Calculated properties

Q: What does r2SCAN on r2SCAN+rVV10 geometries give for a surface Zn atom (bonded to 3 O, and to O of the adsorbate; 1.2 Å below the adsorbate-free surface's top heavy atom) beside the adsorbed product of the step O-SnCl3* + H2O → O-SnCl2(OH)* + HCl (earlier: SnCl4 binds at O-H and loses Cl as HCl) on hydroxylated wurtzite ZnO(0001) (5.6 bridging OH/nm²) (coverage = 0.92/nm2) (remark: the slab has an unscreened polarization field; the product may have lower forms)?
A: The Bader atomic charge q(Zn) in the electronic ground state is 1.29 e and the Q_Bader of Zn (final state, incl. core-hole charge) is 1.88 e.

Q: What does r²SCAN give for a N_Se-Cl_Se pair in zinc-blende ZnSe (charge state 0)?
A: The Bader charge of one Zn atom 1.6 Å from the defect center is 0.91 e, the 2-atom average of the Zn net atomic charge (Bader) at 2.8 Å from the defect center is 0.92 e, the 2-atom average of the Zn net atomic charge (Bader) at 3.2 Å from the defect center is 0.85 e, the Bader charge of one Zn atom 3.9 Å from the defect center is 0.91 e, the Bader charge of one Zn atom 4.4 Å from the defect center is 0.86 e and the 2-atom average of the Se net atomic charge (Bader) at 4.4 Å from the defect center is -0.82 e.